{"compound": "CuBiSeTe", "space_group": "R3̄m, rhombohedral", "method": "r2SCAN+D3(BJ)", "formation enthalpy [eV atom⁻¹]": -0.20}
{"compound": "Ga₂AlB₂As₅ (0 1 0)", "space_group": "Cm, monoclinic", "system": "3.7-Å-thick slab", "method": "DFT-LDA", "remark": "doubtful: it includes the strain energy of another functional's geometry", "E_surf [J/m2]": 0.73}